| Formula | Symmetry | System | Functional | Distance from Zn to its nearest atom (in the bulk) [Å] | Löwdin charge of Zn (in the bulk) [e] |
|---|---|---|---|---|---|
| Au | Fm-3m | Zn on Au's site at the 1/2⟨110⟩ 60° dislocation, Burgers vector 1/2⟨110⟩, line along ⟨110⟩, glide plane (111), one defect per 8.7 Å of line | PBEsol | 2.84 | 0.85 |